Calculated properties

At the AM05 level, Ti2Mg2SrO7 (space group P1, #1) (Cm ordering, 67% unlike pairs) (remark: doubtful: it includes the strain energy of another functional's geometry) shows a ΔE vs. Imm2 order of 116.1 meV per atom.
At the HSE12s level, antimony arsenide (SbAs) (space group C2/c, #15) (remark: doubtful: it includes the strain energy of another functional's geometry) shows a ΔE vs. Imm2 order of 14.73 meV per atom.
At the r2SCAN level, Al5N3PAs (space group C222, #21) shows a ΔE vs. Imm2 order of -0.529 meV per atom.
According to HSE06, Pb2SnSTe2 (space group C2/m, #12) (chemically ordered, Immm) has a ΔE vs. Imm2 order of 9.757 meV per atom.
At the vdW-DF3-opt2 level, Ti4Ag3Au5 (space group I4mm) (I4mm order with 40% unlike pairs) (remark: doubtful: it includes the strain energy of another functional's geometry) shows a ΔE vs. Imm2 order of 7.592 meV per atom.
At the HSE12 level, Li2GeTe3 (space group Cm, #8) (chemically ordered, Cm) (remark: doubtful: it includes the strain energy of another functional's geometry) shows a ΔE vs. Imm2 order of 115.0 meV per atom.
At the revTPSS level, SnSc2Se2Te2 (space group C2) (C2 order) (remark: doubtful: it includes the strain energy of another functional's geometry) shows a ΔE vs. Imm2 order of -8.009 meV per atom.
According to Stillinger-Weber (force field), Cd3S2Te (space group Cm, #8) (chemically ordered, Cm) has a ΔE vs. Imm2 order of 0.001 meV per atom.
According to HSE06, Pb4Se3Te (space group Pmmm, #47) (remark: doubtful: it includes the strain energy of another functional's geometry) has a ΔE vs. Imm2 order of -1.577 meV per atom.
According to LDA, SnLi2Te3 (space group Cm, #8) (chemically ordered, Cm) (remark: doubtful: it includes the strain energy of another functional's geometry) has a ΔE vs. Imm2 order of 66.11 meV per atom.
According to HSE06, NiSi2P3 (space group Cm) (Cm order) (remark: doubtful: it includes the strain energy of another functional's geometry) has a ΔE vs. Imm2 order of 67.16 meV per atom.
At the r²SCAN+SOC level, Zn2Ca2Sr3Ba5 (space group I4mm, #107) (I4mm ordering, 47% unlike pairs) (remark: doubtful: it includes the strain energy of another functional's geometry) shows a ΔE vs. Imm2 order of -9.003 meV per atom.
According to HSE06, Nb2W2CN2 (space group C2) (C2 order) (remark: doubtful: it includes the strain energy of another functional's geometry) has a ΔE vs. Imm2 order of -13.03 meV per atom.
At the r2SCAN level, Zn2SnCd2Te5 (space group Cm, #8) (Cm ordering, 53% unlike pairs) shows a ΔE vs. Imm2 order of -0.164 meV per atom.
According to HSE06, Al5P2AsSb2 (space group Cm, #8) has a ΔE vs. Imm2 order of -10.07 meV per atom.
At the r2SCAN level, Ag2GeS3 (space group P1) (remark: doubtful: it includes the strain energy of another functional's geometry) shows a ΔE vs. Imm2 order of 122.7 meV per atom.